DFT results

compound, space group, case, method, remark, result
tetragonal Y4AgZn, P4/mmm, "(110)-oriented surface, 12.5 Å film", PBEsol, -, density of states within about 0.2 eV of the Fermi level 1.348 states/eV per atom
orthorhombic Ir2Ni5Ga, Fmmm, "(110)-oriented surface, 10.4 Å film", HSE12s, doubtful: it includes the strain energy of another functional's geometry, surface energy 1.93 J/m2
trigonal Mg3Nb6O11, P-3m1, "substitutional beryllium on the magnesium site (4-fold site), 1 in 9", r2SCAN, -, substitution energy 1.40 eV
tetragonal Nb5Se4, I4/m, "substitutional sulfur on the selenium site, 1 in 12", GFN1-xTB (tight binding), -, density of states within about 0.4 eV of the Fermi level 1.418 states/eV per atom